Calculated properties

Task: estimate the HSE06 result for an Ag atom occupying an Al lattice site in alpha-aluminum(III) oxide (charge -1, spin 1/2, about C1 symmetry, nucleus: Al with 6 O at 1.82 to 2.01 Å, 2.83 Å from the atom with the most spin) (remark: the isotropic part lacks core polarization).
Answer: smallest-magnitude principal value of the ²⁷Al hyperfine tensor -4.14 MHz, intermediate-magnitude principal component of A(²⁷Al) -5.45 MHz and largest-magnitude principal component of A(²⁷Al) -5.92 MHz

Task: estimate the HSE06 result for a Hf atom occupying an Al lattice site next to a Li atom occupying an Al lattice site in w-aluminium nitride (charge 0, spin 1/2, about C1 symmetry, nucleus: Al with 4 N at 1.87 to 1.89 Å, 1.89 Å from the atom with the most spin, the higher in isotropic coupling's size of 2 such) (remark: the isotropic part lacks core polarization).
Answer: smallest-magnitude principal value of the ²⁷Al hyperfine tensor -26.5 MHz, intermediate-magnitude principal component of A(²⁷Al) -29.7 MHz and largest-magnitude principal component of A(²⁷Al) -30.7 MHz